triclinic Ni₁₃V₂(010) (P1̄) (slab thickness = 11.4 Å) was studied in HISS (remark: doubtful: it includes the strain energy of another functional's geometry), where its surface energy equals 2.88 J/m2. Within r²SCAN, monoclinic Sn₂Au₃Ge₂(110) (C2/m) (slab thickness = 11.3 Å) is found to have a surface energy of 0.55 J/m2. monoclinic HgCd₃MgTe₅(010) (Cm) (slab thickness = 4.6 Å) was studied in GGA-PBEsol, where its surface energy equals 0.23 J/m2. Within PET-OMat-S (machine-learned potential), monoclinic Ni₄Pd(100) (C2/m) (slab thickness = 10.8 Å) is found to have a surface energy of 1.96 J/m2. The (110) surface of ScTiCo2 (P4/mmm) (4.2 Å film) was studied in GGA-PBEsol, where its surface energy equals 1.82 J/m2. Within r²SCAN, the (010) surface of MgCd3S2Te2 (Cm) (4.3 Å film) is found to have a surface energy of 0.31 J/m2. orthorhombic NiHfGe₂(100) (Pmn2₁) (slab thickness = 7.8 Å) was studied in GGA-PBEsol, where its surface energy equals 1.46 J/m2. tetragonal La₂SbTe₃(100) (P4/nmm) (slab thickness = 6.6 Å) was studied in r²SCAN, where its surface energy equals 0.84 J/m2. rhombohedral Pt₂V₃Nb₃(101̄0) (R32) (slab thickness = 4.0 Å) was studied in GGA-PBEsol, where its surface energy equals 2.77 J/m2. The (11-20) surface of Rb2MgFeH6 (P-3m1) (11.9 Å film) was studied in HSE, where its surface energy equals 0.32 J/m2. Within r²SCAN, the (10-10) surface of Ni2Cu3Al3 (P-62m) (5.6 Å film) is found to have a surface energy of 2.01 J/m2. Within rMS-RPBEl, the (101) surface of LaTaO4 (I41/a) (14.6 Å film) (remark: doubtful: it includes the strain energy of another functional's geometry) is found to have a surface energy of 0.72 J/m2. The (110) surface of MgHfCuZn (F-43m) (9.0 Å film) was studied in r²SCAN, where its surface energy equals 1.59 J/m2. Within r²SCAN, the (010) surface of BaMgO2 (Pnma) (8.7 Å film) (remark: doubtful: it includes the strain energy of another functional's geometry) is found to have a surface energy of 1.27 J/m2. The (100) surface of V5Si (Cmmm) (4.1 Å film) was studied in GGA-PBEsol, where its surface energy equals 2.59 J/m2. The (100) surface of CuGa2AsTe2 (I-4m2) (4.2 Å film) was studied in GGA-PBEsol, where its surface energy equals 0.43 J/m2. Within GGA-PBEsol, the (010) surface of ScInAlN3 (C2/c) (9.3 Å film) is found to have a surface energy of 2.21 J/m2. orthorhombic cadmium(II) telluride(010) (Pbca) (slab thickness = 18.4 Å) was studied in r2SCAN+D3(BJ) (remark: doubtful: it includes the strain energy of another functional's geometry), where its surface energy equals 0.27 J/m2. The (101) surface of TaMoN (P4/nmm) (11.4 Å film) was studied in r²SCAN, where its surface energy equals 3.44 J/m2. The (010) surface of LiO (Pnma) (9.8 Å film) was studied in DFT-LDA (remark: doubtful: it includes the strain energy of another functional's geometry), where its surface energy equals 1.01 J/m2. The (100) surface of Au6Ag2Zn3 (C2/m) (13.9 Å film) was studied in HSE (remark: doubtful: it includes the strain energy of another functional's geometry), where its surface energy equals 1.01 J/m2. orthorhombic Zn₂HgMg₂Te₅(100) (Imm2) (slab thickness = 4.4 Å) was studied in PET-MAD-S 1.6 (machine-learned potential), where its surface energy equals 0.27 J/m2. Within r²SCAN, tetragonal Ga₅AgMg₄(110) (P4/mmm) (slab thickness = 8.4 Å) is found to have a surface energy of 0.74 J/m2. Within HISS, cubic GaCoRuTa(110) (F4̄3m) (slab thickness = 4.3 Å) (remark: doubtful: it includes the strain energy of another functional's geometry) is found to have a surface energy of 2.54 J/m2. The (11-20) surface of SrGeF (R-3m) (4.1 Å film) was studied in GGA-PBEsol, where its surface energy equals 0.61 J/m2. tetragonal Pd₄BaGe₄(100) (I4/m) (slab thickness = 8.6 Å) was studied in MS-PBEl (remark: doubtful: it includes the strain energy of another functional's geometry), where its surface energy equals 0.69 J/m2. Within PET-OMAD-S (machine-learned potential), monoclinic Ag₂SrTe₂(001) (C2/c) (slab thickness = 13.5 Å) is found to have a surface energy of 0.08 J/m2. Within HSE, monoclinic Cu₈AgPt₃(001) (C2/m) (slab thickness = 6.4 Å) (remark: doubtful: it includes the strain energy of another functional's geometry) is found to have a surface energy of 1.45 J/m2. hexagonal Hf₂AsP(112̄0) (P6₃/mmc) (slab thickness = 7.4 Å) was studied in PET-MAD-S 1.6 (machine-learned potential), where its surface energy equals 1.83 J/m2. rhombohedral ZnCd₃STe₃(112̄0) (R3m) (slab thickness = 4.4 Å) was studied in HSE, where its surface energy equals 0.18 J/m2. Within optB86b-vdW, hexagonal GaPtCa(112̄0) (P6̄m2) (slab thickness = 10.7 Å) (remark: doubtful: it includes the strain energy of another functional's geometry) is found to have a surface energy of 1.19 J/m2. Within DFT-LDA, tetragonal MoBa₂O₄(001) (I4/mmm) (slab thickness = 20.2 Å) (remark: doubtful: it includes the strain energy of another functional's geometry) is found to have a surface energy of 0.60 J/m2.